Computed values

DFT-HSE06 predicts that TiNiPd$_{2}$ in P4/mmm (at p = 6 GPa) has a theoretical band gap of 0.0 eV.
DFT-PBEsol predicts that YAuCu in I4mm has an elastic constant C13 of 92.29 GPa, an elastic constant C33 of 175.1 GPa, an elastic constant C44 of 22.81 GPa, a Drude plasma energy (mean over directions) of 4.788 eV, a Drude plasma energy (in the basal plane) of 4.936 eV and a Drude plasma energy (along c) of 4.476 eV.
DFT-r2SCAN gives LaAgMgAl$_{4}$ in P4/mmm a density of 4.227 g/cm³, a mean distance to the nearest neighbour of 2.816 Å, a lattice constant a of 4.555 Å, a lattice constant c of 7.176 Å and a mean distance from the Al site to its 11 nearest neighbours of 3.061 Å.
PET-OMat-S (machine-learned potential) gives InGa$_{4}$Al$_{2}$P$_{7}$ in R3m an energy of formation of -0.4 eV/atom.
DFT-PBEsol gives Li6PO5Br in F-43m an energy of formation of -2.2 eV/atom.
DFT-PBEsol predicts that BiAlF6 in R-3 (on the lattice of BiGaF6) has a static permittivity of 8.
PET-OMAD-S (machine-learned potential) predicts that ordered In$_{0.2}$Al$_{0.8}$Sb$_{0.2}$As$_{0.8}$ in R3m (-0.5% equibiaxial strain in (11$\bar{2}$0)) has an energy relative to the unstrained cell of 0.505 meV/atom and a mean in-plane stress, positive in tension of -0.621 GPa.
DFT-r2SCAN gives ordered Si$_{0.4375}$Ge$_{0.5625}$ in P3m1 (+0.8% strain applied along the [0001] axis) a mean transverse strain of -0.091 %.
HSE06+D3 gives γ-H4NBr in P4/nmm (+1.5% uniaxial strain along [100]) a theoretical band gap of 5.6 eV.
DFT-r2SCAN predicts that Ir$_{2}$SbAsSe$_{2}$ in P2$_{1}$ has a mean electron mass of 0.40 m_e.
DFT-HSE06 predicts that Ca$_{2}$SF$_{2}$ in P$\bar{3}$m1 has a theoretical band gap of 4.8 eV.
DFT-PBEsol predicts that MnCo in Pmma (-0.5% equibiaxial strain in (001)) has a density of states within about 0.2 eV of the Fermi level of 0.942 states/eV per atom, a mean Fermi velocity of 2.865 10⁵ m/s, an energy relative to the unstrained cell of 0.965 meV/atom and a mean in-plane stress, positive in tension of -3.375 GPa.
PBEsol+D3(BJ) predicts that LaAgZnIn in F$\bar{4}$3m has a density of states within about 0.2 eV of the Fermi level of 0.416 states/eV per atom and a mean Fermi velocity of 7.646 10⁵ m/s.
DFT (LDA) gives AuPd$_{2}$Sn$_{2}$Sb in R$\bar{3}$m (remark: doubtful: it includes the strain energy of another functional's geometry) an energy of formation of -0.2 eV/atom.
OFR2 gives Al$_{6}$NP$_{4}$As in P3m1 a mean electron mass of 0.23 m_e.
TM gives TaV$_{4}$W in F$\bar{4}$3m a volume of 14 Å³/atom.
DFT-r2SCAN gives LaZnSi in Imma a density of states within about 0.2 eV of the Fermi level of 0.477 states/eV per atom, a Drude plasma energy (mean over directions) of 3.282 eV and a resistivity times mean free path, ρλ (mean over directions) of 22.86 10⁻¹⁶ Ω m².
DFT-r2SCAN gives MgCdZnTeO$_{6}$ in R3 a theoretical band gap of 2.4 eV.
DFT-r2SCAN gives spinel CdIn$_{2}$O$_{4}$ (-1% equibiaxial strain in (110)) (remark: without LO-TO splitting) a top optical phonon of 610 cm-1.
DFT-r2SCAN predicts that Ti$_{7}$MnGe$_{4}$ in C2/m has a lowest optical phonon at the zone centre (negative if imaginary) of 33.40 cm⁻¹.
DFT-PBEsol predicts that Li$_{3}$Ga in Fm$\bar{3}$m (remark: doubtful: two programs disagree under PBEsol) has an electron-phonon coupling constant λ of 0.592.
DFT (LDA) predicts that ZrMoSi2 in Pmc21 has a volume of 15 Å³/atom.
revM06 gives Ruddlesden–Popper Sr$_{3}$Ti$_{2}$O$_{7}$ (+0.8% equibiaxial strain in (001)) a theoretical smallest direct gap of 5.713 eV.
HSEsol predicts that Nb1 Re2 Zr1 in P4/mmm, no. 123 (shear strain of +1.12% between the [100] and [001] directions) has a lowest optical phonon at the zone centre (negative if imaginary) of 129.9 cm⁻¹.